PBEsol on HSE06 geometries gives Sb on N's site in wurtzite AlN in P63mc (charge +1, spin 1/2, about C3v symmetry, nucleus: Al with 4 N at 1.88 to 1.89 Å, 4.56 Å from the atom with the most spin, mean of 6 alike) a quadrupole coupling constant C<sub>Q</sub>(²⁷Al) of 0.90 MHz and a net unpaired spin inside the atomic Voronoi polyhedron of 0.002 electrons.

DD-r2SCAN predicts that tungsten at the hafnium position paired with yttrium at the hafnium position (W<sub>Hf</sub>–Y<sub>Hf</sub>) in monoclinic HfO<sub>2</sub> (in its lowest form at each charge) (remark: not checked against measurements) has an Ω<sub>rel</sub> at q = 0 of 2.3 Å^3.

transition-state theory on ωB97M-V//PBE0-D3(BJ) gives the gas-phase reaction Sr(C5Me5)2 + HF → Sr(C5Me5)F + C5Me5H (remark: not checked against measurements; the saddle lies below the separated products; the reactants first form a complex; the barrier from the reactants' complex may be much higher) a log10 of the effective first-order rate constant in s⁻¹ for 100 Pa of coreactant at 300 °C of 6.9.

r2SCAN on HSE06 geometries predicts that oxygen at the phosphorus position paired with silicon at the gallium position (O<sub>P</sub>–Si<sub>Ga</sub>) in Ga1 P1 (charge -1, spin 1/2, about C1 symmetry, nucleus: O with 1 Si at 1.60 Å and 1 Ga at 1.94 Å, part of the defect, 2.87 Å from the atom with the most spin) (remark: this charge is never the stable one; rough, as it's sensitive to the k-mesh; in a test radical the isotropic part was over 25% off the all-electron value) has a ¹⁷O hyperfine coupling (A<sub>xx</sub> + A<sub>yy</sub> + A<sub>zz</sub>)/3 of -12.8 MHz and an anisotropic ¹⁷O hyperfine coupling constant b (A∥ = a + 2b) of -2.92 MHz.

DD-PBE0 on HSE06 geometries predicts that cobalt at the silicon position (Co<sub>Si</sub>) in 3C-SiC (3C polytype, charge 0, spin 1/2, about Cs symmetry, nucleus: C with 3 Si at 1.86 to 1.90 Å and 1 Co at 1.93 Å, 1.93 Å from the atom with the most spin) has an isotropic ¹³C hyperfine coupling constant of -17.8 MHz, a ¹³C anisotropic hyperfine parameter b (A∥ = a + 2b) of -6.74 MHz and a net unpaired spin inside the atomic Voronoi polyhedron of -0.052 electrons.

r2SCAN molecular dynamics gives the recoil ejection of O from the surface of clean Cu<sub>2</sub>O(111) surface (kick along the outward normal to the O atom, which has 4 O-Cu bonds to the surface and lies 1.14 Å below the highest atom, 1.24 nm² cell at 0 K) (remark: not checked against measurements) an estimated outward kinetic energy of the ejected O atom after a recoil of 7.456 eV of 0.10 eV and an estimated outward kinetic energy of the ejected O atom after a recoil of 9.7 eV of 2.65 eV.

CCSD(T)//ωB97X-D3(BJ) predicts that the gas-phase ion-pair formation e⁻ + InMe(NEt2) → InMe⁻ + NEt2⁺ (rearranged) + e⁻ (remark: not checked against measurements) has an E<sub>th</sub> (thermochemical, 0 K) of 6.06 eV.

r2SCAN+rVV10 gives the reaction Si-C + HBr → Si-Br + H-C of one molecule with one Si-C bond in hydrogenated amorphous silicon carbide (SiC:H) with 42% H (modelled as Si40C44H60) (at one 1.88 Å bond picked as typical, with the attacked Si bonded to 3 C and 1 Si, and the leaving C to 2 H and 2 Si at angles of 101°, 113° and 116° to the bond, with the molecule beside it, before it reacts) (remark: the glass is a bond-switching model) an atoms-in-molecules (AIM) charge on the Si undergoing attack of 2.06 e, a partial charge (Bader) on the leaving C of -1.44 e, a partial charge (Bader) on the molecule's Br of -0.12 e and a Bader charge on the transferred H atom of 0.13 e.